crystal  symmetry  functional  incompressibility [GPa]
Ta13ZnC14  R-3  DFT-r2SCAN  322
CsZr3CoP2S2  P21/m  DFT-r2SCAN  91
CoPd2  P4/nmm  DFT-r2SCAN  186
CsBeSi3P5  C2/c  DFT-r2SCAN  55
LiZn2AlS4  Pmn21  DFT-r2SCAN  62
ScHf7N10  Pm  DFT-r2SCAN  189
PbCdTeO6  P312  r²SCAN+rVV10  121
Ti4TaWRe2Cd2  P4mm  r²SCAN+rVV10  151
Hg3CdS4  I-42m  r²SCAN+rVV10  62
FeCo2Rh9  P-3m1  DFT-r2SCAN  250
MnSc2Mo2O12  Pbcn  DFT-r2SCAN  24
NaAlSe2  I4/mcm  r²SCAN+rVV10  35
Mg5In2Ga4O8(PO4)4  C2/m  DFT-r2SCAN  125
Th3ReC4  Pmmm  r²SCAN+rVV10  177
ScCu  Pnma  DFT-r2SCAN  90
Tl2Pb2S3  R-3m  r²SCAN+rVV10  36
ScTi7N8  Fm-3m  DFT-r2SCAN  285
Hf6Pd16Al7  Fm-3m  DFT-r2SCAN  170
LiThCu4  Cmmm  DFT-r2SCAN  98
Ca3MgCdO5  Cm  DFT-r2SCAN  126
HfFe8Si4  Immm  DFT-r2SCAN  168
V5Mn4Fe2  P4/mmm  DFT-r2SCAN  105
CaBi2O6  P-31m  r²SCAN+rVV10  95
Dy2Hf2O7  Fd-3m  DFT-r2SCAN  187
WRuPd  R-3m  DFT-PBEsol  276
AgMnS2  I-42d  DFT-r2SCAN  64
Mg5CdS6  C2/m  DFT-r2SCAN  80
ScSnS2Br  Pnma  r²SCAN+rVV10  35
RbBiSiO5  Pna21  DFT-r2SCAN  78
CsHf2V3O12  P213  DFT-r2SCAN  66
Ag2NiFeSe4  I-4  r²SCAN+rVV10  61
InAl3P4  Pmn21  DFT-r2SCAN  85